First-principles data

hexagonal RhCo3(0001) [P63/mmc, hexagonal], t_film = 6.1 Å by MACE-MPA-0 (machine-learned potential) → surface energy 2.02 J/m2
tetragonal MgPt5Pd2(100) [I4/mmm, tetragonal], t_film = 7.8 Å by HSE12 (remark: doubtful: it includes the strain energy of another functional's geometry) → surface energy 1.87 J/m2
Ag3In [P63/mmc], (10-10) surface, 10.2 Å film by LDA (remark: doubtful: it includes the strain energy of another functional's geometry) → surface energy 0.97 J/m2
hexagonal ZrNbW2N4(11-20) [P-6m2, hexagonal], t_film = 7.3 Å by vdW-DF-cx (remark: doubtful: it includes the strain energy of another functional's geometry) → surface energy 2.50 J/m2
Zr2GaC [P63/mmc], (11-20) surface, 8.2 Å film by PBEsol → surface energy 2.16 J/m2
cubic CaInF6(001) [Fm-3m, cubic], t_film = 17.2 Å by LDA (remark: doubtful: it includes the strain energy of another functional's geometry) → surface energy 0.41 J/m2
trirutile zinc tantalate(100), t_film = 9.5 Å by PBEsol → surface energy 1.01 J/m2
cubic YbPb3(111) [Pm-3m, cubic], t_film = 5.6 Å by r2SCAN → surface energy 0.52 J/m2
YTi2Ir2 [I4/mmm], (100) surface, 4.2 Å film by PBEsol → surface energy 1.84 J/m2
rhombohedral Ag4Cu3Al(11-20) [R3m, rhombohedral], t_film = 4.2 Å by r2SCAN → surface energy 1.22 J/m2
monoclinic In3GaAl2N6(100) [C2, monoclinic], t_film = 9.9 Å by rev-vdW-DF2 (remark: doubtful: it includes the strain energy of another functional's geometry) → surface energy 1.94 J/m2
tetragonal LaRu2Ge2(100) [I4/mmm, tetragonal], t_film = 4.3 Å by r2SCAN → surface energy 1.76 J/m2
tetragonal Zr2MnRh(110) [P4/mmm, tetragonal], t_film = 6.8 Å by HSE06 (remark: doubtful: it includes the strain energy of another functional's geometry) → surface energy 1.39 J/m2
NbW3Mo2 [Imma], (110) surface, 4.0 Å film by r2SCAN → surface energy 3.31 J/m2
YCoSn [Pnma], (100) surface, 7.2 Å film by r2SCAN → surface energy 1.43 J/m2
FeCo3Ge [Cmcm], (001) surface, 7.9 Å film by SevenNet-l3i5 (machine-learned potential) → surface energy 1.85 J/m2
tetragonal NbPd2Al3(101) [P4/mmm, tetragonal], t_film = 5.6 Å by HSE06 (remark: doubtful: it includes the strain energy of another functional's geometry) → surface energy 1.84 J/m2
CaAl2Si2-type BaMg2As2(11-20), t_film = 8.9 Å by HSE12s+SOC (remark: doubtful: it includes the strain energy of another functional's geometry) → surface energy 0.71 J/m2
orthorhombic SrGaBi(010) [Pnma, orthorhombic], t_film = 9.7 Å by r2SCAN → surface energy 0.65 J/m2
tetragonal TiNb4C4(001) [I4/m, tetragonal], t_film = 6.7 Å by LDA (remark: doubtful: it includes the strain energy of another functional's geometry) → surface energy 2.13 J/m2
cubic RuRhAlSi(110) [F-43m, cubic], t_film = 4.2 Å by LDA (remark: doubtful: it includes the strain energy of another functional's geometry) → surface energy 2.21 J/m2
orthorhombic Zr2BN(001) [Cmcm, orthorhombic], t_film = 4.8 Å by r²SCAN+SOC (remark: doubtful: it includes the strain energy of another functional's geometry) → surface energy 2.57 J/m2
hexagonal Hf3RhCo2Al3(10-10) [P-62m, hexagonal], t_film = 17.8 Å by LDA (remark: doubtful: it includes the strain energy of another functional's geometry) → surface energy 2.40 J/m2
MnAlSi [Pnma], (010) surface, 4.5 Å film by PET-OMat-S (machine-learned potential) → surface energy 2.17 J/m2
orthorhombic TlCdSb(010) [Pnma, orthorhombic], t_film = 9.9 Å by r²SCAN+SOC → surface energy 0.33 J/m2
hexagonal Hf3IrAu2Al3(10-10) [P-62m, hexagonal], t_film = 17.3 Å by HSE06 (remark: doubtful: it includes the strain energy of another functional's geometry) → surface energy 2.01 J/m2
half-Heusler ZrIrAs(110), t_film = 4.3 Å by HSE06 (remark: doubtful: it includes the strain energy of another functional's geometry) → surface energy 1.82 J/m2
TaNb6Ru7 [C2/m], (110) surface, 8.5 Å film by HSE06 (remark: doubtful: it includes the strain energy of another functional's geometry) → surface energy 2.96 J/m2
tetragonal Ti5Mo3(110) [P4/mmm, tetragonal], t_film = 4.5 Å by EAM (force field) → surface energy 1.60 J/m2
orthorhombic Ba3Ge4(010) [Immm, orthorhombic], t_film = 12.4 Å by HSE06 (remark: doubtful: it includes the strain energy of another functional's geometry) → surface energy 0.76 J/m2
ZrCoNiZn [F-43m], (110) surface, 4.2 Å film by PBEsol → surface energy 1.77 J/m2
BaLaNiRuO6 [I-4], (100) surface, 5.5 Å film by r²SCAN+rVV10 (remark: doubtful: the run may have ended in a false, metastable or unconverged electronic or spin state) → surface energy 1.47 J/m2